Calculated properties

Task: estimate the HSE06 at r²SCAN's lattice result for a defect pair of antisite Si on the C sublattice and Si-site Sc in 4H-carborundum (P6<sub>3</sub>mc, No. 186) (4H polytype, charge state +4, point group Cs) (remark: further local modes may be missing).
Answer: interatomic distance d_Si–C from the defect Si, averaged over 3 adjacent C atoms 1.856 Å